Calculated properties

1. B3 In1 N2 P2 (space group P2_1/m): PBE+D3(BJ) formation energy 0.04 eV/atom